Computed values

Task: estimate the r²SCAN result for GaRh3Hf2 (P-3m1).
Answer: ε1 at 633 nm 4.9 and imaginary dielectric function ε2(633 nm) 10

Task: estimate the r2SCAN+rVV10 result for C7H6ClNO2 (P-1).
Answer: nearest-neighbour C–H distance 1.08 Å, nearest-neighbour C–O distance 1.22 Å, nearest-neighbour C–N distance 1.32 Å, distance between nearest carbon atoms 1.38 Å and nearest-neighbour C–Cl distance 1.74 Å

Task: estimate the r²SCAN result for PdNiLa (Immm).
Answer: average Bader charge of La 1.55 e, average Bader charge of Ni -0.56 e and average Bader charge of Pd -0.99 e

Task: estimate the r2SCAN+rVV10 result for C10H20Cl2N4Pd (P21/c).
Answer: hull distance 161 meV per atom, cohesive energy per atom 4.25 eV atom⁻¹ and mass per unit volume 1.84 g/cm^3

Q: What does r2SCAN shifted to the HSE06 gap + spin-orbit coupling give for AgBiO5Se (C2/c)?
A: The n(589 nm) at 10° from the a axis is 2.16, the refractive index along the b axis at 589 nm is 2.18 and the refractive index at 589 nm nearly normal to the ab plane is 2.72.

Task: estimate the r2SCAN+rVV10 result for HfNa2KCl8 (P2/m).
Answer: mean atomic volume 27 Å^3/atom

Q: What does r²SCAN give for MgPtIn5 (P4/mmm)?
A: The width of the hyperbolic region is 0.00 eV and the average imaginary part of the interband relative permittivity (800–2500 nm) is 72.

Q: What does r²SCAN give for Sr3ScZn4 (P4/mmm)?
A: The strontium 4d density of states at the Fermi energy per eV per strontium atom is 0.68, the scandium 3d density of states at the Fermi energy per eV per scandium atom is 1.04 and the zinc 3d density of states at the Fermi energy per eV per zinc atom is 0.007.

Q: What does r²SCAN give for CuTiSc (P4/nmm)?
A: The total magnetic moment per atom is 0.1 μ_B/atom.

Q: What does r2SCAN+rVV10 give for C9H20N2O4 (P21)?
A: The formation energy from the elements is -0.4 eV atom⁻¹.

Task: estimate the r²SCAN result for Ga4Zn7Ag (P-3m1).
Answer: worst-axis ρ0λ 15.1 ×10⁻¹⁶ Ω m²

Task: estimate the r2SCAN shifted to the HSE06 gap result for Y2W2O9 (P-1).
Answer: direct absorption edge (α = 1 μm⁻¹) 4.69 eV, computed absorption onset energy minus bandgap 0.21 eV, direct absorption edge (α = 10 μm⁻¹) 5.14 eV, α_dir(589 nm) 0.00 per μm and photovoltaic efficiency limit of a 0.5 μm film from direct optical transitions 0.0 %

Q: What does r2SCAN+rVV10 give for BaSe3 (P21212)?
A: The elastic constant C44 is 18.6 GPa, the elastic constant C55 is 14.5 GPa and the elastic constant C66 is 18.1 GPa.

Q: What does r²SCAN give for Fe6TiSi5 (Immm)?
A: The ratio of absorption cross-section to particle volume for a small sphere suspended in water at wavelengths of 400 to 700 nm is 7.1 μm²/μm³ and the ratio of absorption cross-section to particle volume for a small sphere suspended in water at wavelengths of 700 to 1350 nm is 2.9 μm²/μm³.

Q: What does r2SCAN+U give for Mn2Ba3O6 (I4/mmm)?
A: The shear elastic modulus is 51.7 GPa, the elastic modulus is 133 GPa, the ν is 0.29, the mass per unit volume is 6.05 g/cm^3, the bulk modulus is 104 GPa and the universal elastic anisotropy (AU) is 0.58.

Task: estimate the r²SCAN result for NiV2S4 (C2/m).
Answer: shear elastic modulus 54.9 GPa, elastic modulus 134 GPa, ν 0.22, mass per unit volume 4.26 g/cm^3, bulk modulus 80.5 GPa and universal elastic anisotropy (AU) 0.19